Compound; Space group; Case; Functional; Lowest optical phonon at the zone centre (negative if imaginary) [cm⁻¹]
IrBaSiO6; P312, trigonal; uniaxially strained by +2% along [11-20], zero transverse strain; DFT-r2SCAN; 84.96